Calculated properties

Q: What does HSE06 give for rubidium silver hydride (Rb₄AgH₅) (R3̄m)?
A: The calculated Eg is 2.16 eV.